| compound | case | theory | remark | result |
|---|---|---|---|---|
| nonpolar o-phase (Pbcn) HfO2 (100) film with 6 layers of metal ions and vacuum on both sides | indexed with a = 4.9 Å, b = 5.7 Å, c = 5.2 Å, clean slab biaxially strained by -1.5% | r2SCAN+rVV10 | not checked against measurements; the k-mesh can miss a band edge | VBM depth below the mean vacuum level of the two faces 7.61 eV; χ (mean of both faces) 3.22 eV; calculated E_gap (counting any surface states) 4.38 eV |
| free-standing (100) slab of monoclinic (P21/c) ZrO2 with 12 cation layers | bare surfaces | r2SCAN+rVV10 | the same calculation in HSE06 missed its lab check; the k-mesh can miss a band edge | E_vac − E_VBM(bulk) averaged over both surfaces 7.77 eV |
| free-standing (011) slab of monoclinic (P21/c) Hf0.5Zr0.5O2 with 8 cation layers | Hf and Zr on alternate atomic planes, top and bottom surfaces each with 1 O exchanged for 1 NH per 38 Å² cell | r2SCAN+rVV10 | the same calculation in HSE06 missed its lab check; sensitive to the arrangement of H; the k-mesh can miss a band edge | E_vac − E_VBM(bulk) on the side with the higher vacuum level 6.38 eV; ionisation potential from the bulk valence band maximum at the lower-vacuum-level face 6.33 eV |
| a free-standing (-111) film of 6 cation layers cut from monoclinic (P21/c) HfO2 | bare, doped with 2 Sm for Hf and 1 O vacancy per 44 Å² cell, dopants in the second cation layer | one-shot HSE06 on r2SCAN+rVV10 orbitals and geometries | not checked against measurements; the k-mesh can miss a band edge; 4f levels left out | E_vac − E_VBM at the surface closest to the dopants 7.11 eV; E_vac − E_VBM at the far surface 7.07 eV; EEA at the dopant-side face 2.15 eV; electron affinity of the far surface 2.11 eV; calculated E_gap (counting any surface states) 4.96 eV |
| free-standing (110) film of 7 cation layers cut from zinc blende (F-43m) ZnO | indices based on a 4.5 × 4.5 × 4.5 Å unit cell, bare surfaces | one-shot HSE06 on r2SCAN+rVV10 orbitals and geometries | not checked against measurements; the k-mesh can miss a band edge | VBM depth below the mean vacuum level of the two faces 7.18 eV; χ (mean of both faces) 4.44 eV; calculated E_gap (counting any surface states) 2.75 eV |
| a free-standing (0001) film of 3 cation layers cut from wurtzite (P63mc) AlN | 2×2 cell, with 3 × (F⁻ added on the positive face and H⁺ added on the negative face) per 33 Å² cell | r2SCAN+rVV10 | not checked against measurements; sensitive to the arrangement of H; the k-mesh can miss a band edge | ionization potential of the positively poled surface 8.97 eV; ionization potential (IP) of the negative polar face 4.32 eV; electron affinity E_vac − EC on the side with positive bound polarization charge 5.44 eV; EA (negative polar face) 0.79 eV; calculated E_gap (counting any surface states) 3.53 eV |